Calculated properties

According to DFT (r2SCAN), Al3 Mg5 [C2, #5] has a density of states within about 0.2 eV of the Fermi energy of 0.406 states/eV per atom.
At the DFT (LDA) level, Hf1 Pt2 Se6 [P$\bar{3}$m1, #164] (-0.5% uniaxial strain along [1-100]) shows a density of states within about 0.2 eV of the Fermi energy of 0.144 states/eV per atom.